Computed values

According to DFT-r2SCAN, an O atom (neighbours Ga at 1.84 Å (which has 4 O), Zn at 1.95 Å (4 O), In at 2.12 Å (4 O); 3.2 Å from the defect) at an O vacancy (charge +1; the missing O was bonded to 1 In and 3 Zn; nearest metals Zn at 2.0 Å, In at 2.1 Å, Zn at 2.2 Å, Zn at 2.5 Å and Zn at 3.4 Å) in amorphous InGaZnO4 (remark: a learned potential made the glass; it may ionize in a larger cell; this form is never the stable one in HSE06) has an atomic s spin population ρs in the PAW sphere of 0.006 electrons and an atomic p spin population (PAW sphere) of 0.048 electrons.